DFT results

| Compound | Space group | System | Method | Result | expt. |
|---|---|---|---|---|---|
| NiAs-type ScTe | - | uniaxial [11̄00] strain of +2%, laterally clamped | HSE06 | lowest Γ-point phonon frequency excluding acoustic modes (imaginary reported as negative) 117.8 cm^-1 | - |
| D019 Fe3Ga | P63/mmc | +1.6% uniaxial strain along [0001], other dimensions held | PBEsol | lowest Γ-point phonon frequency excluding acoustic modes (imaginary reported as negative) 138.6 cm^-1 | - |
| TiTaCr₄ | F4̄3m, cubic | under biaxial strain of -2% in the (110) plane | r2SCAN | lowest Γ-point phonon frequency excluding acoustic modes (imaginary reported as negative) 177.3 cm^-1 | - |
| Cs₂Ag₃H₅ | C2/m, monoclinic | cell parameters taken from Cs₂Na₃H₅ | PBEsol | lowest Γ-point phonon frequency excluding acoustic modes (imaginary reported as negative) -685.0 cm^-1 | - |
| CuBiOTe | P4/nmm, tetragonal | -1.5% [100] uniaxial strain | PET-MAD-S 1.6 (machine-learned potential) | lowest Γ-point phonon frequency excluding acoustic modes (imaginary reported as negative) 40.07 cm^-1 | - |
| FeAlF₅ | Immm, orthorhombic | - | r2SCAN | lowest Γ-point phonon frequency excluding acoustic modes (imaginary reported as negative) 26.83 cm^-1 | - |
| zinc-blende AlP | F-43m | +2.4% uniaxial strain along [111] | PBEsol | lowest Γ-point phonon frequency excluding acoustic modes (imaginary reported as negative) 421.3 cm^-1; ε∞ (isotropic average) 8.365; long-wavelength index of refraction (isotropic average) 2.892; linear birefringence (e-ray index minus o-ray index) 0.034 | unstrained AlP (F-43m): electronic permittivity 7.54; unstrained AlP (zincblende, F-43m): refractive index 3 (300 K) |
| TaNb₂Ag₆In₃ | Cmmm, orthorhombic | - | PBEsol | lowest Γ-point phonon frequency excluding acoustic modes (imaginary reported as negative) 61.60 cm^-1 | - |
| Na₃TeF | Pm3̄m, cubic | under biaxial strain of -1.6% in the (001) plane | PBEsol | lowest Γ-point phonon frequency excluding acoustic modes (imaginary reported as negative) 110.3 cm^-1 | - |
| WOBr₃ | C2/m, monoclinic | -2% [100] uniaxial strain | r2SCAN+rVV10 | lowest Γ-point phonon frequency excluding acoustic modes (imaginary reported as negative) 36.68 cm^-1 | - |
| B8 AlAs | - | under biaxial strain of +2.4% in the (0001) plane | optB88-vdW | lowest Γ-point phonon frequency excluding acoustic modes (imaginary reported as negative) 96.95 cm^-1 | - |
| In₄Al₃As₂Sb₅ | R3m, rhombohedral | - | r2SCAN | lowest Γ-point phonon frequency excluding acoustic modes (imaginary reported as negative) 24.20 cm^-1 | - |